Computed values

| Crystal | Symmetry | Case | Functional | IP [eV] |
|---|---|---|---|---|
| Ag2Cr2TiSe6 | P-31m | (10-10) surface, 10.8 Å film | r2SCAN | 5.26 |
| Mg2CdHgTe4 | P3m1 | (11-20) surface, 9.2 Å film | HISS | 6.16 |